trigonal niobium hemicarbide (P3̄m1) (+2.4% isotropic strain within the (101̄0) plane) was studied in r2SCAN, where its volume equals 15 Å³ per atom.

Within r²SCAN+D3(BJ)-ATM, trigonal Cl₆KMgSb (P312) is found to have a volume of 29 Å³ per atom.

Rh2PtCu3 (Amm2) was studied in HSE06, where its volume equals 13 Å³ per atom.

Within PET-OMAD-S (machine-learned potential), trigonal Al₉Nb₂Ti (P3̄m1) is found to have a volume of 16 Å³ per atom.

monoclinic Ga₂Li₂Se₃Te (C2) (-1% isotropic strain within the (010) plane) was studied in r2SCAN, where its volume equals 25 Å³ per atom.

monoclinic cobalt monosilicide (P2₁/c) was studied in HSE12s, where its volume equals 10 Å³ per atom.

Within r2SCAN, YB2C2 (I4/mcm) is found to have a volume of 10 Å³ per atom.

hexagonal BrF₂Li (P6₃/mmc) was studied in PBEsol, where its volume equals 15 Å³ per atom.